Computed values

With HSE06, we obtain for Be2Nd2SiO7 in P-421m a highest spin moment of any atom of 2.826 μ_B. Calculations on a (100) film of Rb2NaMnF6 (~12 Å thick, outermost F replaced by Cl) with HSE06 yield a highest spin moment of any atom of 3.618 μ_B.